First-principles data

[hybrid DFT (HSE06)] Zr4C3N (Pm-3m): theoretical band gap = 0.00 eV
[PET-OMAD-S (machine-learned potential)] In5P2As2Sb (Cm), +0.8% uniaxial strain along [100]: total energy per atom referenced to zero strain = 0.500 meV atom⁻¹, longitudinal stress in uniaxial tension (+) or compression (−) = 0.680 GPa
[DFT (PBEsol)] Rb2Na2SeTe (P4mm): C33 = 29.70 GPa, C44 = 9.14 GPa, isotropic Poisson ratio (VRH) = 0.275, polycrystalline longitudinal sound velocity = 3.043 km s⁻¹, polycrystalline transverse sound velocity = 1.695 km s⁻¹, ΘD (elastic) = 174.8 K
[GFN1-xTB (tight binding)] gallium monoarsenide, +6.75% shear strain between [001] and [110]: total energy per atom referenced to zero strain = 12.67 meV atom⁻¹, shear stress component = 2.528 GPa
[DFT (PBEsol)] Ca2AgMg (Amm2): E_form = -0.15 eV per atom
[EAM (force field)] Pd3FeAg2 (P4/mmm) (remark: doubtful: it relaxed to a cell whose proportions differ from the given one's by over 8%): V/N = 14.9 Å^3/atom
[hybrid DFT (HSE06)] Sr2CuI6 (C2/m): largest on-site spin moment = 0.438 Bohr magnetons
[PET-OMat-S (machine-learned potential)] RbCdP (P-6m2): C44 = 9.70 GPa, isotropic Poisson ratio (VRH) = 0.239, polycrystalline longitudinal sound velocity = 3.505 km s⁻¹, polycrystalline transverse sound velocity = 2.052 km s⁻¹, ΘD (elastic) = 215.0 K